[DFT-r2SCAN] PbSeS (Pmn21) (remark: doubtful: the cell and its end members may not have kept one structure): energy of mixing from PbSe2 and PbS2 in the Pnnm structure = 9.325 meV/atom